First-principles data

Sr3SiO [Pnma], +2.4% biaxial strain in the (001) plane, other dimensions held
functional: DFT-r2SCAN
mean distance to the closest neighbouring atom: 2.724 angstrom
shortest bond length from Si to its first coordination sphere: 3.221 angstrom
longest Si bond length in the first coordination shell: 3.598 angstrom